Simulation summary

- aqueous cleavage of the Si-N bond of Si(NH2)2F-NHSiH3 (a cluster model of silicon nitride) by NH2OH (by its O), 3 further explicit waters, etchant at 1 mol/L, associative path: ωB97M-V/SMD//B3LYP-D4 (remark: this method missed its lab check) electronic energy of the sixth intermediate relative to the separated reactants (adduct) -72.1 kJ/mol, electronic energy of the seventh transition state relative to the separated reactants (H transfer) -64.2 kJ/mol, electronic energy of the seventh intermediate relative to the separated reactants (adduct) -80.8 kJ/mol, electronic energy of the eighth transition state relative to the separated reactants (Si-N breaks) -62.1 kJ/mol, electronic energy of the post-reaction complex with respect to the separated reactants -101.1 kJ mol⁻¹
- Ta-doped Σ11 (113)[1-10] symmetric tilt grain boundary in fcc Rh, one solute atom per 0.84 nm²: r2SCAN (remark: not checked against measurements) surface binding energy of the solute relative to a substitutional site in bulk Rh, negative for binding, at the most stable site on either fracture surface -0.07 eV
- solid In(C7H13N2)(Me)2 (C7H13N2 has SMILES CN=C(C)C=C(C)[N-]C), molecular crystal, space group P21212, hypothetical packing copied from the Al analogue: rev-vdW-DF2 (remark: the real compound may be bridged, and far less volatile) mean In–N bond distance 2.199 Å, mean In–C bond distance 2.181 Å, smallest intermolecular H–H separation 2.15 Å, smallest intermolecular C–C separation 3.49 Å, shortest C···H contact between neighbouring molecules 2.92 Å
- V_O + H near the interface of a-HfO2 on a-InGa3Zn2O8, 0.2 Å into the amorphous HfO2 from interface 1: r2SCAN (remark: one site in one model; the passivant doesn't stay bonded at the defect; its depth differs with its charge; this method missed its lab check) O-H bond distance, charge state +3 1.008 Å, oxygen–hydrogen harmonic stretching wavenumber, charge state +3 2798 cm-1, anharmonic O-H stretch wavenumber, charge state +3 2270 cm-1, harmonic O–D stretching frequency, charge state +3 2037 cm-1, anharmonically corrected O-D stretch wavenumber for charge state +3 1764 cm-1
- a-HfO2 surface covered with fluorine at 6.7 atoms/nm², reaction BuSH → SBu* + H* (by S-H scission; BuSH = butanethiol), 1.19 nm² cell, gas at 10 Pa: transition-state theory on r2SCAN+rVV10 (remark: this method missed its lab check on sticking probabilities; includes a rearrangement of the surface; one patch of a glass that a learned potential made; the slab has a lower form; with estimated vibrations) log10(A / s⁻¹) for the reaction from the adsorbed state at 250 °C 12.7, log10(k/s⁻¹) from the adsorbed state at 250 °C 4.2
- free-standing rutile (P42/mnm) SnO2(110) slab with 4 cation layers, bare: r2SCAN+rVV10 (remark: this method missed its lab check) percent change in the distance between cation planes 1 and 2 with respect to the bulk (counting inward from each surface and averaging the two) 1.3 %, percent change in the distance between cation planes 2 and 3 with respect to the bulk (counting inward from each surface and averaging the two) -0.1 %
- 4H-SiC (P63mc), B on C's site next to interstitial F, 4H polytype, charge 0, Cs symmetry, local vibrational mode: the highest of 2, shared by the defect's B and F: r2SCAN (remark: may lie within the host's longitudinal optical band) proportion of the vibrational mode's kinetic energy localised on the fluorine of the defect 0.39, proportion of the vibrational mode's kinetic energy localised on the boron of the defect 0.36, squared amplitude of the normalized mass-weighted eigenvector on a Si atom 1.92 Å from the defect B 0.02, angle between the c axis and the displacement of the defect F atom 5 °
- Si2N2O (Cmc21), Mg migration by the interstitial mechanism, path: the lowest for long-range travel along one line, charge +2: r2SCAN (remark: not checked against measurements) E_m 0.62 eV, pressure derivative of the migration barrier, dE_m/dP 10.4 Å3, slope of migration energy vs. tensile biaxial strain in the (001) plane -129 meV/%, change in migration barrier per unit tensile strain, uniaxial stress along [100] 28 meV/%
- decomposition of chemisorbed or physisorbed SiH3CH3 to surface-bound SiH2CH3 and H on Co/Si-terminated CoSi(100): harmonic transition-state theory on r2SCAN+rVV10//rev-vdW-DF2 (remark: the same calculation in rev-vdW-DF2 missed its lab check on barriers; it probably has a faster way to split; the slab's lower magnetic state isn't used) log10 of the forward rate constant in s⁻¹ at 200 °C 11.3, log10 of the forward rate constant in s⁻¹ at 300 °C 11.7, log10 of the forward rate constant in s⁻¹ at 400 °C 11.9, log₁₀(k_−1/s⁻¹), reverse step, per site with θ = 1 for each reacting adsorbate, T = 300 °C 8.7, log10 of the reactive uptake coefficient per gas-surface collision at T = 300 °C 0.0
- fcc Ag symmetric tilt Σ5 (210)/[001] GB with S solute, one solute atom per 0.75 nm²: RPBE (remark: only its sign in r2SCAN was checked against measurements) Rice-Wang embrittlement energy per solute atom, signed negative for embrittlers and positive for cohesion enhancers, solute at its lowest-energy site on either fracture surface -0.71 eV
- NH2/NH-terminated a-Si3N4 (4.3 NH2 nm⁻², 4.3 NH nm⁻²), C atom (bonded to H, 2 C and Zr; one of 5 alike) of intact adsorbed ZrCp(NMe2)3, coverage 0.86 per nm²: HSE06 ΔSCF on r2SCAN+rVV10 geometries (remark: its lab check passed, but had no case like this; one small patch, and a learned potential made the glass; the surface is metastable, as it has a lower form; partly dissociated, with a bond stretched by over 18%; a bond of the surface opens) C 1s XPS peak position on a binding-energy scale zeroed at the adsorbate-free surface's vacuum level and calibrated with one measured line 289.67 eV
- CH3CH2CH3 adsorbed on N/Ti-terminated TiN(100): rev-vdW-DF2 (remark: this method missed its lab check on binding energies) ΔG_ads (harmonic approximation, 200 °C, 10 Pa) 0.76 eV, ΔG_ads (harmonic approximation, 300 °C, 10 Pa) 0.98 eV, ΔG_ads (harmonic approximation, 400 °C, 10 Pa) 1.19 eV
- single O2 molecule on freestanding ML h-BN with one O-substituted nanopore (central N + 3 nearest neighbors removed, 6 edge atoms replaced), at the transition state for passing through: rev-vdW-DF2 on r2SCAN+rVV10 geometries total spin magnetic moment 2 μ_B
- gaseous AlH2Br, 10 Pa in 100 Pa of N2: unimolecular rate theory on r2SCAN-D4//PBE0-D3(BJ) (remark: the same calculation in ωB97M-V missed its lab check on main-group rates; the program warned about an electronic state) log10 of the total unimolecular decomposition rate constant in s⁻¹ at 100 °C, one-step channels -28.5, log10 of the total unimolecular decomposition rate constant in s⁻¹ at 200 °C, one-step channels -20.0, log10 of the total unimolecular decomposition rate constant in s⁻¹ at 300 °C, one-step channels -14.6, log10 of the total unimolecular decomposition rate constant in s⁻¹ at 400 °C, one-step channels -10.8
- one Sc atom on free-standing monolayer graphene with a pore from four removed atoms (one C and its three nearest neighbours) edged by 6 atoms each bearing one H: rev-vdW-DF2 on r2SCAN+rVV10 geometries (remark: not checked against measurements; leaving the opening costs more) activation energy for penetration of the sheet from the site where it lands 0.20 eV
- aqueous oxidation of the Si-C bond of Si(OH)3-CH2SiH3 (a cluster model of SiC or SiCO) by H2SO5, 3 further explicit waters, etchant at 1 mol/L, its parts already together, multistep oxidation: ωB97M-V/SMD//B3LYP-D4 (remark: this method missed its lab check; probably too high, as this functional overestimates saddles with a long O-O bond) electronic energy of the second transition state relative to the separated reactants (C-O forms, Si-C breaks, O-O breaks and H transfer) 85.9 kJ/mol
- a-InGaZnO (In:Ga:Zn = 1:1:2), Zn atom (neighbours O at 1.98, 1.99, 2.03, 2.05 and 2.29 Å; nearest metal Ga at 2.81 Å), defect-free, quenched sample 1: HSE06 ΔSCF on r2SCAN geometries (remark: not checked against measurements; a learned potential made the glass) Zn 2p binding energy relative to the average for zinc in the defect-free film -0.07 eV
- the reactant complex of the gas-phase abstraction MoBr4 + SiH3 → MoBr3 + SiH3Br, quartet: ωB97X-D3(BJ) entropy with respect to the infinitely separated reactants (298 K, 1 bar) -151.7 J/(mol K), d(Mo–Si) of the additional bond between the reactants 2.72 Å, bond order (Mayer) of the additional Mo···Si bonding interaction between the reactants 0.48, sum of Hirshfeld atomic charges Σq over the fragment from reactant 1 -0.03 e, summed atomic spin populations Σρ_spin of the reactant 1 fragment 2.62
- bare W(110), (cyclopentadienyl)trimethoxohafnium adsorbed on a full inhibitor layer of acetylacetone (enol) (bound by Hacac → C5H7O2* + ½ H2; 2.7 per nm²), less one molecule per cell,, 1.48 nm² cell: r2SCAN+rVV10 (remark: not checked against measurements) adsorption energy for molecular (undissociated) adsorption, negative if favorable -2.23 eV
- alpha-quartz O2Si, platinum replacing silicon (PtSi), net spin 1 μB at charge +1 and 2 μB at charge 0: r2SCAN (remark: the spin is unsure) offset ΔQ of the potential energy curve minima for charge states +1 and 0 3.69 amu^½ Å, largest atom displacement on changing charge state, +1/0 0.33 Å
- clean (110) surface of molybdenum, Cl atom (bonded to 3 Mo of the surface) of reacted ClF3 (split into Cl (on Mo) and 3 × F (on Mo)), coverage 0.89 per nm²: r2SCAN+rVV10 (remark: other products may be lower) d_min(Cl_ads–Mo_surf) 2.50 Å, longest Cl–Mo bond length to the surface 2.57 Å, z coordinate relative to the highest non-hydrogen atom of the slab without adsorbate 1.9 Å
- clean (110) surface of tantalum, surface Ta atom (bonded to H and 10 Ta; level with the adsorbate-free surface's top heavy atom; one of 2 alike) beside reacted MeOH (split into CH3O (on Ta) and H (on Ta)), coverage 0.81 per nm²: r2SCAN on r2SCAN+rVV10 geometries (remark: other products may be lower) net Bader charge of the tantalum atom in the ground state 0.07 e, Bader charge on core-ionised Ta, counting the hole's positive charge -0.63 e
- gaseous In(CF3)Cl2: PBE0-D3(BJ) dipole moment μ 0.46 D, highest occupied molecular orbital (HOMO) energy -9.02 eV, calculated H-L gap 6.50 eV, vibrational zero-point energy 40.6 kJ mol⁻¹, S° at T = 298 K 420 J/(mol K), harmonic wavenumber of the strongest infrared band 1137 cm-1
- bare ruthenium(0001), (1,3-cyclohexadiene)(p-cymene)ruthenium adsorbed on a full inhibitor layer of butanethiol (bound by BuSH → C4H9S* + ½ H2; 5.7 per nm²), less one molecule per cell,, 1.57 nm² cell: r2SCAN+rVV10 closest H···H contact between the adsorbed molecule and the inhibitor layer 2.14 Å, vertical position of the precursor's Ru atom relative to the topmost non-hydrogen atom of the unperturbed layer, positive above 2.7 Å, net Bader charge on the adsorbed molecule 0.01 e
- a-Al2O3 with a surface OH coverage of 7.2 per nm², tetrakis(ethylmethylamido)hafnium adsorbed, 2.22 nm² cell: r2SCAN+rVV10 (remark: includes a surface proton's move; one patch of a glass that a learned potential made; the slab has a lower form) d_min(N_molecule–Al_surface) 2.02 Å, d_min(N_molecule–H_surface) 1.87 Å, maximum fractional increase in the molecule's Hf-N bond length upon adsorption 9 %, net Bader charge on the adsorbed molecule 0.08 e
- aqueous conversion of [MoO3(C6H4O2)]²⁻ (distorted trigonal bipyramidal, singlet, ligand bound by 2 phenolic O) to [MoO3(C6H4O2)(H2O)]²⁻ (octahedral, singlet, ligand bound by 2 phenolic O), balanced by liquid water; ligand, in any protonation state: catecholate: PBE0-D3(BJ)/SMD//B3LYP-D4 with no outer waters (remark: not checked against measurements) ΔG° at 25 °C 14.8 kJ mol⁻¹
- gaseous HfCp(NH2)3, name: triamido(cyclopentadienyl)hafnium: ωB97M-V without VV10//ωB97X-D3(BJ) permanent dipole moment 0.35 D
- BLi (P63/mmc, No. 194): TASK (remark: not checked against measurements; the lattice has imaginary phonons at 295 K in one or more functionals) ρ₀λ product along a (constant mean free path approximation) 72.4 ×10⁻¹⁶ Ω m², product of bulk resistivity and electron mean free path for current along c, with constant mean free path 6.78 ×10⁻¹⁶ Ω m², directionally averaged resistivity–mean free path product, constant-λ approximation 17.1 ×10⁻¹⁶ Ω m²
- interstitial H in amorphous In-Zn oxide (In:Zn = 1:1), mean over 6 sites with 1 In + 2 Zn around the hydroxyl's O: HSE06 (remark: a learned potential made the glass; not checked against measurements) lowest single-hop barrier, charge +1, proton hopping to another O 0.68 eV
- gaseous RuHF3, name: trifluorohydridoruthenium: CCSD(T)//ωB97X-D3(BJ) (remark: not checked against measurements) vertical photodetachment energy of the anion 4.09 eV
- bimolecular oxidative-addition reaction between MoBr4(g) and NH3(g) producing MoH(NH2)Br4(g): ωB97M-V//ωB97X-D3(BJ) (remark: this method missed its lab check on transition metals' reaction enthalpies) ΔH_rxn at 298 K 119.1 kJ mol⁻¹, molar Gibbs energy change on reaction at 100 °C and a pressure of 1 bar 175.8 kJ mol⁻¹, molar Gibbs energy change on reaction at 200 °C and a pressure of 1 bar 190.4 kJ mol⁻¹, molar Gibbs energy change on reaction at 300 °C and a pressure of 1 bar 204.6 kJ mol⁻¹, molar Gibbs energy change on reaction at 400 °C and a pressure of 1 bar 218.5 kJ mol⁻¹
- transition state of nitrogen in-diffusion at the aluminum-terminated RuAl(100) surface, 1.4 N atoms/nm², between its most stable site up to 2.15 Å deep and that 2.15 to 4.3 Å deep: rev-vdW-DF2 maximum relaxation distance of any host atom 0.85 Å, elastic energy of the host crystal 2.20 eV